[PBEsol ΔSCF on r²SCAN+rVV10 geometries] O(2×1)/Mo(110) with threefold-hollow adsorption at θ_O = 0.5, surface Mo atom (bonded to 2 H, O and 10 Mo; 1.1 Å below the adsorbate-free surface's top heavy atom) beside the adsorbed product of the step H2 → H* + H* (H2 dissociates at a bond to H), θ = 0.89 nm⁻² (remark: the product may have lower forms): core-level Mo 3d5/2 binding energy (from the Fermi level, calibrated to one measured line) = 228.09 eV, core-level Mo 3d5/2 binding-energy shift (relative to the substrate's own line) = 0.20 eV